With r2SCAN+rVV10, we obtain for FE PbZr₀.₅Ti₀.₅O₃ (tetragonal, P4mm, (001) orientation) between the Rh-terminated faces of two RhAl(001) electrodes shorted together (16 cation planes thick, ending in (Zr,Ti)O2 below and PbO above, ordered alloy, CsCl-type RhAl strained to fit the film, abrupt single-domain model, polarized toward the top interface, planes counted from the interface that the polarization points away from) (remark: not checked against measurements; the electrode is strained by up to 5.2%) an average cation Bader charge in cation layer 13 of 2.46 e, an average cation Bader charge in cation layer 14 of 1.40 e, an average cation Bader charge in cation layer 15 of 2.46 e and an average cation Bader charge in cation layer 16 of 1.00 e.
With r2SCAN+rVV10, we obtain for FE KNbO₃ (tetragonal, P4mm, (001) orientation) between the Ir-terminated faces of two IrAl(001) electrodes shorted together (16 cation planes thick, ending in NbO₂ below and KO above, CsCl-type IrAl strained to fit the film, abrupt single-domain model, polarized toward the top interface, planes counted from the interface that the polarization points away from) (remark: not checked against measurements; the electrode is strained by up to 6.1%) an average cation Bader charge in cation layer 13 of 2.85 e, an average cation Bader charge in cation layer 14 of 0.83 e, an average cation Bader charge in cation layer 15 of 2.78 e and an average cation Bader charge in cation layer 16 of 0.78 e.
Calculations on tetragonal (P4mm) PbZr₀.₅Ti₀.₅O₃(001) sandwiched between short-circuited Pt(001) electrodes (16 cation planes thick, ending in (Zr,Ti)O2 below and PbO above, ordered alloy, fcc Pt strained to fit the film, abrupt single-domain model, polarized away from the top interface, planes counted from the interface that the polarization points away from) with r2SCAN+rVV10 (remark: not checked against measurements) yield an average cation Bader charge in cation layer 13 of 1.40 e, an average cation Bader charge in cation layer 14 of 2.46 e, an average cation Bader charge in cation layer 15 of 1.41 e and an average cation Bader charge in cation layer 16 of 2.30 e.